Calculated properties

r²SCAN+rVV10 predicts that Hf2Zr2S7Se (space group P3m1) has a 50th-percentile optical transition energy of 4.438 eV.

r2SCAN meta-GGA gives Rb2Ag2HfSe4 (space group C222) a 50th-percentile optical transition energy of 5.704 eV.

GGA-PBEsol predicts that Cu2ZnGeS4 (copper zinc germanium sulfide) (space group Ama2) (-2% biaxial strain in the (001) plane) has a 50th-percentile optical transition energy of 3.845 eV, a total energy per atom referenced to zero strain of 4.819 meV/atom and a mean in-plane stress σ∥ (positive = tensile) of -2.068 GPa.

GGA-PBEsol predicts that LiCa2AgCl6 (space group R3) (at 0.5 GPa) has a 50th-percentile optical transition energy of 8.747 eV.

v2-sregTM gives Cd3HgS4 (space group Amm2) (-0.75% biaxial strain in the (010) plane) a 50th-percentile optical transition energy of 5.252 eV.

GGA-PBEsol predicts that Ba3As2S8 (space group P-3m1) (+0.75% biaxial strain in the (0001) plane) has a 50th-percentile optical transition energy of 5.628 eV, a total energy per atom referenced to zero strain of 0.632 meV/atom and a mean in-plane stress σ∥ (positive = tensile) of 0.596 GPa.

GGA-PBEsol predicts that KRhGeS4 (space group Imma) (on the lattice of AgRhGeS4) has a 50th-percentile optical transition energy of 4.138 eV.

GAM predicts that NiN4H6O4 (space group C2/m) (at 4 GPa) has a 50th-percentile optical transition energy of 4.996 eV.

GGA-PBEsol predicts that SrZnF4 (space group I41/a) (+1.5% biaxial strain in the (100) plane, other dimensions held) has a 50th-percentile optical transition energy of 12.70 eV, a total energy per atom referenced to zero strain of 1.785 meV/atom and a mean in-plane stress σ∥ (positive = tensile) of 1.943 GPa.

r²SCAN+rVV10 gives beta-silver bismuth selenide a 50th-percentile optical transition energy of 2.589 eV.

r2SCAN meta-GGA gives orthorhombic perovskite scandium aluminate a 50th-percentile optical transition energy of 8.999 eV.

HSE06+BSE predicts that MgZnC (space group P-43m) has a 50th-percentile optical transition energy of 4.669 eV.

r2SCAN meta-GGA gives chalcopyrite AgAlSe2 (space group I-42d) (+0.8% uniaxial strain along [110]) a 50th-percentile optical transition energy of 5.844 eV, a total energy per atom referenced to zero strain of 0.251 meV/atom and an axial stress under uniaxial loading (tensile positive) of 0.420 GPa.

GGA-PBEsol gives Nb2O5 (niobium pentoxide) (space group Pnma) a 50th-percentile optical transition energy of 6.872 eV.

r2SCAN meta-GGA predicts that monoclinic SrBiO3 (+3% biaxial strain in the (010) plane, other dimensions held) has a 50th-percentile optical transition energy of 3.676 eV, a total energy per atom referenced to zero strain of 20.84 meV/atom and a mean in-plane stress σ∥ (positive = tensile) of 7.037 GPa.

GGA-PBEsol predicts that cubic magnesium germanide (+2% uniaxial strain along [001], other dimensions held) has a 50th-percentile optical transition energy of 2.657 eV, a total energy per atom referenced to zero strain of 2.838 meV/atom and an axial stress under uniaxial loading (tensile positive) of 2.175 GPa.